Calculated properties

## the reaction Pt(CH2)(CH3)(cod)* → Pt(CH3)(cod)* + CH2* on Si-terminated PtSi(011) (axes b < a < c), cod: 1,5-cyclooctadiene
harmonic transition-state theory on rev-vdW-DF2 results
remark: this method missed its lab check on barriers
200 °C forward rate constant, log10(k/s⁻¹): 3.0
300 °C forward rate constant, log10(k/s⁻¹): 4.8
400 °C forward rate constant, log10(k/s⁻¹): 6.1
log10(k_rev/s⁻¹) at 300 °C, per site at unit coverages: 6.6

## the reaction SiI3* → SiI2* + I* on Si-terminated CoSi2(111)
harmonic transition-state theory on optB88-vdW//rev-vdW-DF2 results
remark: the same calculation in rev-vdW-DF2 missed its lab check on barriers
200 °C forward rate constant, log10(k/s⁻¹): 11.7
300 °C forward rate constant, log10(k/s⁻¹): 11.8
400 °C forward rate constant, log10(k/s⁻¹): 11.9
log10(k_rev/s⁻¹) at 300 °C, per site at unit coverages: 8.5

## reaction of adsorbed cyclo[CCHCH(O)CHCHCH] with adsorbed O to adsorbed cyclo[CCCH(O)CHCHCH] and OH on Ir(211)
harmonic transition-state theory on r2SCAN+rVV10//rev-vdW-DF2 results
remark: the same calculation in rev-vdW-DF2 missed its lab check on barriers
lg(kf/s⁻¹) at 200 °C, site-normalised, unit coverages: -2.3
lg(kf/s⁻¹) at 300 °C, site-normalised, unit coverages: 0.4
lg(kf/s⁻¹) at 400 °C, site-normalised, unit coverages: 2.3
log10(k_rev/s⁻¹) at 300 °C, per site at unit coverages: -2.4

## the reaction CCO* → CO* + C* on Ru(10-11)
harmonic transition-state theory on RPBE//rev-vdW-DF2 results
200 °C forward rate constant, log10(k/s⁻¹): 7.0
300 °C forward rate constant, log10(k/s⁻¹): 8.0
400 °C forward rate constant, log10(k/s⁻¹): 8.7
log10(k_rev/s⁻¹) at 300 °C, per site at unit coverages: 1.0